First-principles data

Crystal  Space group  Functional  Shear modulus G [GPa]  Tensile modulus [GPa]
Ni2Re  No. 71  DFT-r2SCAN  127  333